Simulation summary

crystal  space group  system  method  remark  result
B19 WIr(100) surface  -  6.7 Å thin film  LDA  doubtful: it includes the strain energy of another functional's geometry  surface formation energy 3.57 J/m^2
CsKTeCl6  F-43m, no. 216  -  PET-OMAD-S+D3(BJ) (machine-learned potential)  -  G_Hill 8.91 GPa; VRH Young's modulus 22.72 GPa; maximum zone-centre phonon frequency ω_max of the modelled cell 294.8 1/cm